DFT results

| formula | symmetry | case | method | result |
|---|---|---|---|---|
| monoclinic SrBi2 intermetallic | P2_1/m | (001) surface | r²SCAN | work function 3.3 eV |
| Ga7Te10 | R32 | Ca on Ga's site | the study of a defect in HSE06 (with r2SCAN+rVV10's lattice and size correction) | defect's donor level by HSE06, below the conduction-band bottom 1.16 eV; defect's acceptor level by HSE06, above the valence-band top 0.68 eV; defect's deepest level by HSE06, from the nearer band edge 0.68 eV |
| chalcopyrite CdSnP2 | I-42d | (101) surface | r2SCAN+rVV10 | surface energy 0.8 J/m² |
| monoclinic strontium gold oxide (SrAuO2) | C2/m | - | r²SCAN | formation energy -1.7 eV per atom |